formula, symmetry, system, method, remark, result
zinc blende SiGe, -, "Ge-site B neighboring a Si monovacancy (B_Ge–V_Si), alloy with ordered site occupancy, spin-only moment 2 μ_B at charge state -1, 1 μ_B at charge state -2", HISS, "the spin is unsure; the pair isn't bound at some charges; such barriers missed their lab check, and real ones can be far lower", Marcus barrier for conduction-band electron capture by the -1 charge state 0.00 eV; Marcus activation energy for hole capture by the defect in charge state -2 1.35 eV
amorphous oxide with a metal composition of In:Ga:Zn = 2:1:2, -, "O atom (bonded to 2 In and 1 Zn at 1.90 to 2.22 Å), defect-free quenched configuration #4", r2SCAN with semicore states, "such values missed their lab check; a learned potential made the glass; the sign means little, as η is near 1", C_Q (e²qQ/h) of ¹⁷O 5.49 MHz
the reaction Ni(iPr-dad)2(g) + 2 SiH4(g) → NiSi2(s) + 8/3 CH3C(CH2)NH2(g) + 4/3 CH2CNH(g) + 8/3 C2H4(g) + 10/3 H2(g), -, "iPr-dad: 1,4-diisopropyl-1,4-diazabutadiene", ωB97M-V with measured sublimation enthalpies and rev-vdW-DF2's formation energy of the solid, this method missed its lab check, ΔH(298 K) of reaction 2.49 eV
cubic Si, Fd-3m, "Hf_Si at the ESF on the (111) plane, charge state 0", HSE06 on r2SCAN geometries (VASP), not checked against measurements; a lower structure may be missing, segregation energy at the site closest to the fault plane (negative = bound) -0.345 eV
low-density a-InGaZnO4 model with ρ = 4.75 g·cm⁻³, -, "O atom (neighbours In at 2.16 Å (which has 5 O), Zn at 2.18 Å (4 O), In at 2.24 Å (5 O), In at 2.26 Å (6 O)), sample from quench run 1, no defects, structurally rearranged to lower energy, line broadening of 1 eV, absolute energy scale set by the measured peak of ZnO", LAK with a full core hole on r2SCAN geometries, such values missed their lab check; a learned potential made the glass, oxygen K-edge XAS onset (0.25 Mb cross-section threshold) 530.96 eV; centre of gravity of the oxygen K-edge X-ray absorption spectrum over 528–548 eV 537.99 eV; energy of the 1st of 3 peaks in the oxygen K-edge X-ray absorption spectrum 532.4 eV; O K-edge absorption peak energy (2nd of 3 peaks) 537.5 eV; hν at O K-edge XAS peak 3 of 3 544.1 eV
SiH2I2* → SiHI2* + H* on the Si-terminated NbSi2(10-12) surface, -, -, harmonic transition-state theory on r2SCAN+rVV10//rev-vdW-DF2, "the same calculation in rev-vdW-DF2 missed its lab check on barriers; an adsorbate has partly split; it probably has a faster way to split; no saddle, as the path falls straight to the products; further bonds break past the saddle", log10 k_fwd (s⁻¹) at 200 °C 11.7; log10 k_fwd (s⁻¹) at 300 °C 11.9; log10 k_fwd (s⁻¹) at 400 °C 12.1
pristine W(110), -, "reaction SiH(NMe2)3 → SiH(NMe2)2* + NMe2* (SiH(NMe2)3 = tris(dimethylamino)silane) at a full inhibitor layer of butanethiol (bound by BuSH → C4H9* + S* + ½ H2; 2.7 per nm²), 1.48 nm² of surface per supercell", rev-vdW-DF2//r2SCAN+rVV10, "not checked against measurements; the inhibitors move aside, over an unknown barrier", "reaction energy before product desorption, relative to the separated reactants 0.77 eV"
α-cristobalite SiO2(101) with 4.9 single silanols per nm², -, "etch step (*O)3SiF + NH3(g) → (*O)2SiF(NH2) + *OH (NH3 breaking the Si-O back bond), 1.63 nm² cell", transition-state theory on HSE06-D3(BJ)//r2SCAN+rVV10 with a ωB97M-V cluster correction, r2SCAN+rVV10 missed its lab check on barriers; a higher saddle may lie on the way, "common logarithm of the rate in s⁻¹ per empty site for crossing the barrier from the gas at 1 Torr and 250 °C -9.0; common logarithm of the rate in s⁻¹ per empty site for crossing the barrier from the gas at 1 Torr and 600 °C -4.5; log10 k (k in s⁻¹, reaction from the adsorbed state, 25 °C) -19.1; log10 k (k in s⁻¹, reaction from the adsorbed state, 250 °C) -5.8; log10 k (k in s⁻¹, reaction from the adsorbed state, 600 °C) 1.2"
the aqueous cleavage of the Si-C bond of Si(CH2SiH3)(OH)2-CH2SiH3 (a cluster model of SiC or SiCO) by HF2⁻, -, "3 further explicit waters, etchant at 1 mol/L, an alternative to the lowest path found, dissociative path", ωB97M-V/SMD//B3LYP-D4, "this method missed its lab check; rough, as a constrained structure stands in for a saddle", ΔG‡ at 25 °C (maximum rise in G from the reactants or any prior minimum) 165.5 kJ mol⁻¹
the reaction (Cp)* → cyclo[CCHCHCHCH]* + H* on Ni(111), -, -, optB88-vdW//rev-vdW-DF2, not checked against measurements, "energy change of the surface reaction, each species adsorbed on its own 0.72 eV"
4H-SiC, P6_3mc, "Si-site vanadium neighboring a H interstitial, 4H polytype, charge +1, C1 but nearly Cs symmetry, local vibrational mode: the 2nd highest of 2", HSE06 at r2SCAN's lattice, may lie within the host's longitudinal optical band, harm. freq. 971 1/cm
amorphous oxide with a metal composition of In:Ga:Zn = 3:1:2, -, "Zn atom (bonded to 4 O; 3.84 Å from the defect) at an O vacancy (charge 0; the missing O was bonded to 1 In, 1 Ga and 2 Zn; nearest metals Ga at 1.7 Å, In at 1.9 Å, Zn at 2.4 Å, Zn at 2.9 Å and Zn at 2.9 Å)", LAK on r2SCAN geometries, such values missed their lab check; a learned potential made the glass; includes a lasting rearrangement of the glass, ⁶⁷Zn quadrupole coupling C_Q (eQV_zz/h) 23.0 MHz
IrF4(ads) on Ir(211), -, -, rev-vdW-DF2, "some starts fell apart, so it may be short-lived", zero-point energy change on adsorption (ΔZPE) 0 eV; q_ads (Bader) -0.85 e; ΔΦ upon adsorption (1 adsorbate per 1.09 nm²) 0.71 eV; highest harmonic vibrational frequency of the adsorbate 611 1/cm
cubic Cu, Fm-3m, "interstitial C paired with Mn substituting for Cu, supercell with 108 lattice sites", PBEsol on rescaled r2SCAN geometries, "not checked against measurements; only an order of magnitude, with no vibrational entropy", "log₁₀ K_pair at 100 °C (dilute-limit equilibrium ratio of pair concentration to the product of isolated-solute concentrations, all per host atom) 10.4; log₁₀ K_pair at 400 °C (dilute-limit equilibrium ratio of pair concentration to the product of isolated-solute concentrations, all per host atom) 6.1"
a vacancy of S beside a vacancy of S in the same plane in free-standing monolayer 1T-HfS2, -, -, rev-vdW-DF2, depends on the cell's size; not checked against measurements, "formation energy in the 0 charge state from α-S 6.82 eV; energy of formation when neutral, hafnium-rich environment 2.10 eV; energy of formation when neutral, sulfur-rich environment 6.82 eV"
an isolated pair of neutral O and Cr atoms, -, lowest electronic state found, scalar-relativistic r2SCAN, -, E_HOMO at R = 0.125 Å -3.74 eV; E_HOMO at R = 0.15 Å -3.68 eV; E_HOMO at R = 0.2 Å -3.66 eV; E_HOMO at R = 0.25 Å -3.77 eV; E_HOMO at R = 0.3 Å -4.00 eV; E_HOMO at R = 0.35 Å -4.11 eV